DFT results

Crystal  Case  Theory  Remark  Thermodynamically stable charge state with E_F at the 4H-SiC valence band maximum [e]  q(E_F = E_C), 4H-SiC [e]
a Si vacancy near the interface of Al2O3 on 4H-SiC(0001)  3.3 Å into the 4H-SiC from interface 1, the Si face, (0001), of 4H-SiC against Al2O3, at a site bonded to 4 C  HISS  one site in one model; shallow levels aren't counted; the defect moves or rebonds away from this site  2  -3
C vacancy near the SiO₂ interface on both polar faces of 4H-SiC (model 3)  6.4 Å from the SiO₂/4H-SiC(0001) interface (Si face, interface 1), on the SiC side, site bonded to 4 Si  DFT (r2SCAN)  one site in one model; shallow levels aren't counted  2  -2